Simulation summary

BeZn3Te4 (I-42m), -1% biaxial strain in the (001) plane / WC / strain-induced change in total energy: 1.470 meV/atom / average in-plane stress (tensile positive): -0.784 GPa
magnesium mercury tin phosphide (MgHgSn2P4) (I-4, #82), under uniaxial strain of +1.6% in the [001] direction / r²SCAN / strain-induced change in total energy: 1.063 meV/atom / uniaxial stress (tension positive): 0.860 GPa
titanium tantalum gallium carbide (TiTaGaC) (P-3m1, #164), (0001) biaxial strain, ε = +1.5% / MACE-MPA-0 (machine-learned potential) / strain-induced change in total energy: 6.316 meV/atom / average in-plane stress (tensile positive): 4.654 GPa
chalcopyrite CuAlS2 (I-42d, #122), under uniaxial strain of +1% in the [001] direction / mBEEF / strain-induced change in total energy: 0.324 meV/atom / uniaxial stress (tension positive): 0.624 GPa
cadmium oxide (CdO) (Fm-3m, #225), (001) biaxial strain, ε = -0.8% / PET-OMAD-S (machine-learned potential) / strain-induced change in total energy: 1.060 meV/atom / average in-plane stress (tensile positive): -1.687 GPa
chalcopyrite MgGeP2, [100]–[001] shear strain: +2.25% / MS1 / strain-induced change in total energy: 2.630 meV/atom / shear stress σ_s: 1.170 GPa
β-Cu2HgI4 (I-42m, #121), under uniaxial strain of -3% in the [001] direction / r²SCAN / strain-induced change in total energy: 1.441 meV/atom / uniaxial stress (tension positive): -0.447 GPa
BaSrCuO2Se (I4/mmm, #139), (001) biaxial strain, ε = +1.5% / PET-MAD-S 1.6 (machine-learned potential) / strain-induced change in total energy: 5.380 meV/atom / average in-plane stress (tensile positive): 2.970 GPa
1T-PtS2 (P-3m1), +3% biaxial strain in the (10-10) plane, other dimensions held / rVV10 / strain-induced change in total energy: 14.15 meV/atom / average in-plane stress (tensile positive): 3.665 GPa
1T-HfSe2 (P-3m1), +1% uniaxial strain along [0001] / rev-vdW-DF2 / strain-induced change in total energy: 0.222 meV/atom / uniaxial stress (tension positive): 0.360 GPa
B3 AlSb, +2.4% (110) biaxial strain, out-of-plane dimension fixed / GGA-PBEsol / strain-induced change in total energy: 12.79 meV/atom / average in-plane stress (tensile positive): 2.806 GPa
HP-Bi2O3, (0001) biaxial strain, ε = +1.6% / r²SCAN / strain-induced change in total energy: 2.765 meV/atom / average in-plane stress (tensile positive): 1.627 GPa
Al2GeS (I-42d, #122), -1.5% (110) biaxial strain, out-of-plane dimension fixed / r²SCAN / strain-induced change in total energy: 5.412 meV/atom / average in-plane stress (tensile positive): -2.724 GPa
Al5As4Sb (I-4m2, #119), under uniaxial strain of +1% in the [001] direction / PET-OMat-S+D3(BJ) (machine-learned potential) / strain-induced change in total energy: 0.476 meV/atom / uniaxial stress (tension positive): 0.655 GPa
SnGeSe4 (C2), -3% uniaxial strain along [100], other dimensions held / r²SCAN / strain-induced change in total energy: 2.185 meV/atom / uniaxial stress (tension positive): -0.820 GPa
Ga2AlP3 (I-4m2), -0.75% biaxial strain in the (001) plane / WC / strain-induced change in total energy: 0.982 meV/atom / average in-plane stress (tensile positive): -1.025 GPa
wurtzite-kesterite Cu2ZnSiS4, under uniaxial strain of -1% in the [100] direction / r²SCAN / strain-induced change in total energy: 0.853 meV/atom / uniaxial stress (tension positive): -1.529 GPa
wurtzite CdSe (P63mc, #186), (10-10) biaxial strain, ε = +1% / vdW-DF / strain-induced change in total energy: 0.973 meV/atom / average in-plane stress (tensile positive): 0.520 GPa
lithium iridium selenide (LiIrSe2) (R-3m, #166), (11-20) biaxial strain, ε = -3% / DFT-LDA / strain-induced change in total energy: 11.71 meV/atom / average in-plane stress (tensile positive): -3.793 GPa
BaCu2GeSe4 (I222), +0.75% biaxial strain in the (001) plane / GGA-PBEsol / strain-induced change in total energy: 0.629 meV/atom / average in-plane stress (tensile positive): 0.539 GPa
Ga2Al2BP5 (R3m), +1% biaxial strain in the (10-10) plane / PET-OMat-S+D3(BJ) (machine-learned potential) / strain-induced change in total energy: 2.228 meV/atom / average in-plane stress (tensile positive): 1.939 GPa
barium copper arsenide (BaCu4As2) (Cmmm, #65), (100) biaxial strain, ε = +1.2% / GGA-PBEsol (remark: doubtful) / strain-induced change in total energy: 2.388 meV/atom
GaAlBP3 (P3m1), -0.75% biaxial strain in the (0001) plane / AM05 / strain-induced change in total energy: 1.282 meV/atom / average in-plane stress (tensile positive): -1.558 GPa
Mg2AgGaTe4 (I-42m), +1.5% uniaxial strain along [001] / TM / strain-induced change in total energy: 0.311 meV/atom / uniaxial stress (tension positive): 0.277 GPa